Computed values

Compound & Symmetry & System & Theory & Remark & Result \\
\hline
La in place of Hf at the 180° domain wall on (010) in polar orthorhombic (Pca21) HfO2 & - & with the tetragonal pattern reversed and the polar layers in register, which is locally Pbca, at +1% biaxial strain across the polar axis, charge -1, defect at (0, 0, 0) of the non-polar parent's cell, one defect per 53 Å² of wall, wall moving with oxygen crossing the cation plane & r²SCAN on r²SCAN+rVV10 geometries & not checked against measurements; uncorrected for its images' field, which can attract the wall & E_a for the wall step through the defect, easier direction 0.899 eV; domain-wall step barrier through the defect, harder direction 0.967 eV; overall energy barrier for the domain wall to pass the defect, easier direction 0.992 eV; highest overall energy barrier for domain-wall motion past the defect in the harder direction 1.084 eV \\
bixbyite In2O3 & - & carbon dopant on an oxygen site, net spin moment: 0 μB for charge +6, 1 μB for charge +5 & HISS & it has rearranged away from the named sites; one charge is never the lowest (negative U); an unsure charge correction & configuration coordinate displacement ΔQ for the +6/+5 transition 3.32 amu^½ Å; maximum displacement of any atom between the q = +6 and q = +5 geometries 0.18 angstrom \\
Si3H8(a) → SiH3SiH2(a) + SiH3(a) on Si-terminated TaSi2(10-12) with 3.9 adsorbed N(CH3)2 per nm² & - & lateral cell area: 1.53 nm² & RPBE//rev-vdW-DF2 & an adsorbed state may be short-lived; it may split as it lands; the surface itself rearranges; the layer rearranges into a higher form than its reference, and a lower one may exist; only an estimate, as no saddle converged; the reactant is unbound in this method, so this means little & activation barrier relative to the adsorbed reactant 2.24 eV \\
monoclinic Ga2O3 & - & rhenium dopant on a gallium site, Ga site in a shell of 6 O, mean radius 2.00 Å, charge states +4 and +3 with net moments of 0 μB and 1 μB respectively, the +4 state being metastable & HSE06 & such barriers missed their lab check, and real ones can be far lower & Marcus barrier for electron capture in charge state +4 1.64 eV \\
TiN & Fm-3m & cleavage through a sheet of C on N sites in the (100) plane, 1 C per 4 primitive 2D cells (2.79 nm⁻²), neutral cell, cleavage plane between layers 2.12 Å apart, both faces expose Ti and N & r2SCAN & - & cleavage stress σ at an opening of 2.2 Å (unrelaxed) 2.62 GPa \\
6L WS2 with layer sequence AbA–BcB–AbA–CaC–AbA–BcB (bottom to top) & - & site order: bottom to top, uppercase = anion & rev-vdW-DF2 & not checked against measurements & VBM energy with the top-side vacuum level set to zero -5.401 eV; conduction band edge with respect to the vacuum level above the slab -4.354 eV \\
the reaction Al(iPr-amd)(CH3)2* → Al(CH3)2* + iPr-amd* on Al-terminated NiAl(100) & - & iPr-amd: N,N'-diisopropylacetamidinate & rev-vdW-DF2 & this method puts whole depositions too far uphill & ΔE_r (each adsorbed species calculated separately) -0.44 eV \\
B grain boundary diffusion along the Σ9 (114)[1-10] symmetric tilt boundary in fcc Rh & - & - & PBEsol & the same calculation in r2SCAN missed its lab check & energy difference between substitutional B and the most stable state of B there 1.11 eV; excess energy of B on an interstitial site over the most favorable B configuration there 0.00 eV \\
amorphous In-Ga-Zn-O (In:Ga:Zn = 10:1:1) & - & O atom (bonded to 3 In and 1 Zn at 2.17 to 2.44 Å), pristine structure from quench run 6 & HSE06 on r²SCAN geometries & such values missed their lab check; a learned potential made the glass; the sign means little, as η is near 1 & C_Q (e²qQ/h) of ¹⁷O -1.56 MHz \\
single Si vacancy in the near-interface region of Si4O5N2 on (001)-oriented Si & - & 1.0 Å from interface 1 on the Si side & TASK & one site in one model; one charge is only metastable; a nearby site is lower; a lower state of another sort isn't counted; the same calculation in HSE06 missed its lab check & 0/-1 trap level above the silicon valence band edge 1.15 eV; -1/-2 trap level above the silicon valence band edge 1.24 eV \\
La2Si2O7 (amorphous) & - & reaction La-O + H2S → La-SH + H-O of one molecule with one La-O bond, reaction at one typical 2.43 Å bond, where the attacked La has 6 O ligands and the departing O binds 1 Si and 2 La at 116° and 136° to that bond & rev-vdW-DF2 on r²SCAN+rVV10 geometries & not checked against measurements; a learned potential made the glass; other bonds change too; the search is unsure in glasses with a metal & energy of the unreacted molecule adjacent to the bond vs. the isolated molecule and guest-free glass 0.85 eV \\
(101) surface of α-cristobalite SiO2 with 4.9 Q³ silanols/nm² & - & band of the antisymmetric Si-O stretch of O bonded to two Si (one mode per cell) at the reacting site before the step O-SiMe3* + ZrCp(NMe2)3 → O-Zr(C5H5)(NMe2)2* + SiMe3(NMe2) (earlier: SiMe3(NMe2) binds at O-H and loses NMe2 as HNMe2), A_cell = 1.6 nm² & rev-vdW-DF2 & such values missed their lab check in r2SCAN+rVV10 & vibrational frequency in the harmonic approximation 1041 cm⁻¹ \\
Ga-Zn-O in the amorphous phase (Ga:Zn at. ratio 1:5) & - & Zn atom (bonded to 4 O; 3.29 Å from the defect) at interstitial H (charge +1; as a hydroxyl; nearest metals Zn at 2.4 Å, Zn at 2.4 Å, Zn at 2.5 Å, Zn at 2.5 Å and Zn at 2.7 Å) & HSE06 on r²SCAN geometries & such values missed their lab check; a learned potential made the glass; the sign means little, as η is near 1 & ⁶⁷Zn quadrupole coupling C_Q (eQV_zz/h) -25.3 MHz \\
SiH2I2* dissociation into SiHI2* and H* on Si-terminated NbSi2(10-12) with 5.2 preadsorbed I atoms per nm² & - & lateral cell area: 1.53 nm² & optB88-vdW//rev-vdW-DF2 & not checked against measurements; the surface itself rearranges & ΔE_r (each adsorbed species calculated separately) -0.16 eV \\
amorphous In-Ga-Zn-O (In:Ga:Zn = 1:4:1) & - & O atom (of those within 4 Å) whose 1s level changes most at an O vacancy (charge +2) & LAK with a full core hole on r²SCAN geometries & such values missed their lab check; a learned potential made the glass; most sites include a lasting rearrangement of the glass & mean shift of the O K-edge absorption onset for the 4 sites coordinated by 2 Ga and 1 Zn, relative to the same atom in the defect-free structure -0.55 eV; per-atom defect-induced shift of the O K-edge onset, averaged over the 11 O sites coordinated by 3 Ga 0.01 eV; mean shift of the O K-edge absorption onset for the 3 sites coordinated by 1 Ga and 2 Zn, relative to the same atom in the defect-free structure -0.24 eV; mean shift of the O K-edge absorption onset for the 3 sites coordinated by 2 In and 2 Ga, relative to the same atom in the defect-free structure -0.53 eV; mean shift of the O K-edge absorption onset for the 5 sites coordinated by 1 In and 2 Ga, relative to the same atom in the defect-free structure -0.30 eV; averaged shift in the absorption threshold energy of the O K edge relative to the same atom without the defect, 3 sites bonded to 1 In, 1 Ga and 1 Zn -0.22 eV \\
reaction Cu(P(CH3)3)(Cp)* → Cu(P(CH3)3)* + (Cp)* on Al-terminated θ-CuAl2(001) precovered with 21.9 Cu per nm² & - & lateral cell area: 1.83 nm² & rev-vdW-DF2 & this method missed its lab check on clean surfaces' barriers; the layer has a lower arrangement that the search missed; the saddle has no imaginary mode on a rigid slab; the layer is metastable & apparent activation energy relative to the gas-phase reactant -2.60 eV; ΔE_TS relative to the clean surface (gas-phase reference for both) -0.87 eV \\
an extra Co atom in amorphous SnO2 & - & charge +3, mean over cells & PBEsol on r²SCAN geometries & not checked against measurements; a learned potential made the glass; a lower path may be missing & migration energy barrier to a distance of 10 Å, referenced to the lowest site 2.59 eV \\
bare Si(111), with adatoms and rest atoms (2×2) & - & C atom (in C5H7O2; bonded to 3 H and C; one of 2 alike) of reacted acetylacetone (enol) (split into C5H7O2 (on Si) and H (on Si)), coverage 0.65 per nm² & r²SCAN+rVV10 & the real surface's full reconstruction is left out; other products may be lower & shortest C-H bond distance 1.09 angstrom; distance from C to its farthest bonded H neighbor 1.11 angstrom; bonded C–C distance 1.47 angstrom; z − z(top heavy atom of the adsorbate-free surface) 2.5 angstrom \\
amorphous In-Ga-Zn-O (In:Ga:Zn = 2:3:1) & - & O atom (bonded to 2 Ga and 1 Zn; 3.37 Å from the defect) at interstitial H (charge -1; as a hydroxyl; nearest metals Ga at 2.3 Å, Zn at 2.5 Å, Zn at 2.8 Å, Ga at 2.9 Å and In at 2.9 Å) & LAK on r²SCAN geometries & such values missed their lab check; a learned potential made the glass; it may ionize in a larger cell; metals trap two of the electrons, and in HSE06 such forms are almost never as stable as charge +1 & C_Q (e²qQ/h) of ¹⁷O 5.61 MHz \\
wet chemical oxidation of the In-As bond in InAs (cluster model In(OH)2(H2O)-AsH2) by aqueous H2O2 & - & multistep oxidation pathway, [etchant] = 1 M, without additional explicit water & r²SCAN-D4/SMD//B3LYP-D4 & this method missed its lab check; B3LYP-D4 and ωB97M-V disagree, so the saddle may be misplaced; the metal has fewer neighbors than in many solids, so may react far more easily than its film; the metal may hold too few waters; ωB97M-V's barriers on metals are below measured ones & Gibbs free energy of activation ΔG‡ at 25 °C for the greatest climb from the reactants or any previously reached minimum 72.2 kJ mol⁻¹; log10 of the Eyring rate constant per bond (s⁻¹) at 25 °C and 1 M etchant 0.1 \\
wurtzite AlN & P63mc & pair made of a germanium dopant on an aluminum site and a vacancy on the nitrogen sublattice, charge -3, spin 1/2, about Cs symmetry, nucleus: Al with 4 N at 1.83 to 2.02 Å, 2.77 Å from the atom with the most spin & HSE06 & the sign means little, as η is near 1 & e²qQ/h of ²⁷Al -8.91 MHz; EFG asymmetry parameter η 0.92 \\
the reaction CH3CNHCH* → CH3CNCH* + H* on Co/Si-terminated CoSi2(110) & - & - & harmonic transition-state theory on optB88-vdW//rev-vdW-DF2 & the same calculation in rev-vdW-DF2 missed its lab check on barriers & log10 k_fwd (s⁻¹) at 200 °C 1.6; log10 k_fwd (s⁻¹) at 300 °C 3.7; log10 k_fwd (s⁻¹) at 400 °C 5.2; base-10 logarithm of the per-site reverse rate constant in s⁻¹ at 300 °C and unit coverages 2.9 \\
N on O's site with added H near the interface of amorphous Al2O3 on β-Ga2O3(-201) & - & 3.3 Å into β-Ga2O3 from interface 1 & r2SCAN & one site in one model; the passivant doesn't stay bonded at the defect; the same calculation in HSE06 missed its lab check & ε(+3/+2) − E_VBM(β-Ga2O3) 0.35 eV; ε(+3/0) − E_VBM(β-Ga2O3) 0.31 eV \\
4H-SiC & P63mc & pair made of a gallium dopant on a silicon site and a silicon-on-carbon antisite, 4H polytype, charge 0, Cs symmetry, local vibrational mode: the highest of 2, in a phonon gap & HSE06 at r²SCAN's lattice & its lab check passed, but had no case like this & vibrational frequency in the harmonic approximation 674 cm⁻¹ \\
rock salt MgO & - & osmium dopant on a magnesium site, charge -1, spin 1/2, about D4h symmetry, nucleus: Mg with 6 O at 2.07 to 2.16 Å, 2.94 Å from the atom with the most spin, mean of 8 alike & HSE06 & the isotropic part lacks core polarization & magnesium-25 hyperfine interaction along the principal axis of weakest coupling -0.42 MHz; intermediate-magnitude principal value of the ²⁵Mg hyperfine tensor -0.48 MHz; ²⁵Mg principal hyperfine coupling constant of largest magnitude -0.97 MHz \\
Ru(0001), with a full layer of H in fcc hollows & - & C atom (in C9H24NO3Si, which has no bond to the surface; bonded to 2 H, O and C; 4.1 Å above the adsorbate-free surface's top heavy atom; one of 2 alike) of reacted (3-aminopropyl)triethoxysilane (turned into C9H24NO3Si (with H from the slab, with no bond to the surface)), coverage 0.63 per nm² & PBEsol ΔSCF on r²SCAN+rVV10 geometries & not checked against measurements; other products may be lower; the hole is probably overscreened in this small cell & core-level C 1s binding-energy shift (relative to C bonded to 2 H, O and C in gaseous APTES, after adding the adsorbate-free surface's work function) 0.25 eV \\
product complex for the gas-phase ligand-exchange reaction RuF5 + BCl3 → RuClF4 + BCl2F & - & quartet electronic state & r²SCAN-D4//ωB97X-D3(BJ) & not checked against measurements & enthalpy relative to the separated reactants at 298 K -133.1 kJ mol⁻¹ \\
InGaZnO4 & P2/m & pair made of a lithium dopant on a zinc site and a tungsten dopant on an indium site, Ga and Zn ordered in rows, charge +1, spin 1/2, on the In site with 6 O at a mean 2.19 Å, about C1 symmetry, nucleus: Ga with 5 O at 1.84 to 2.11 Å, 3.6 Å from the atom with the most spin & DD-PBE0 on HSE06 geometries & sensitive to the k-mesh; the isotropic part lacks core polarization & A_iso(⁶⁹Ga) 26.8 MHz; ⁶⁹Ga anisotropic hyperfine parameter b (A∥ = a + 2b) 1.47 MHz \\
Ga-Zn-O in the amorphous phase (Ga:Zn at. ratio 5:1) & - & O atom (bonded to 3 Ga and 1 Zn at 1.96 to 2.08 Å), pristine structure from quench run 3 & r2SCAN & such values missed their lab check; a learned potential made the glass & C_Q (e²qQ/h) of ¹⁷O 1.90 MHz; EFG asymmetry parameter η 0.89 \\
cubic rocksalt (B1) Al0.75Sc0.25N with zinc and zirconium substituting 4.17% and 4.17% of the cations, respectively & - & cell and ions relaxed to zero stress, single Al32Sc12Zr2Zn2N48 SQS cell & HSE06 on r²SCAN+rVV10 geometries & the same calculation in r2SCAN+rVV10 missed its lab check & energy relative to the wurtzite phase 158.6 meV per formula unit \\
dissociation of adsorbed HCOOH to adsorbed HCO and OH on the Mo(110) surface with CH2CHCH2 preadsorbed at a coverage of 2.7 nm⁻² & - & lateral cell area: 1.12 nm² & harmonic transition-state theory on optB88-vdW//rev-vdW-DF2 & the same calculation in rev-vdW-DF2 missed its lab check on clean surfaces' barriers & log10 k_fwd (s⁻¹) at 200 °C 10.5; log10 k_fwd (s⁻¹) at 300 °C 11.0; log10 k_fwd (s⁻¹) at 400 °C 11.4 \\
Si2N2O & Cmc21 & (100) surface, sinoite structure, axes c < b < a, 17.8 Å slab, a cut that shares one atomic plane's atoms between the two sides, with O outermost on both sides, reconstructed in a cell of 7.33 × 7.33 Å at 97° & r2SCAN & may depend on the slab's thickness; the clean faces are a reconstruction, which may need heat to form; the slab may have begun to change phase, so it may depend on the thickness; may be a surface state & ionization energy from the highest occupied level 6.94 eV \\